Calculated properties

Calculations on CsLiHgTe2 in #119 with r²SCAN+rVV10 shifted to the HSE06 gap yield a RI (long-wavelength limit) of 2.62, a high-frequency relative permittivity of 6.84, a RI at 589 nm of 3.02, a zero-frequency electronic birefringence Δn(0) of 0.015, a 589 nm birefringence of 0.157 and an energy at which direct absorption first reaches 1 per micrometre of 1.56 eV.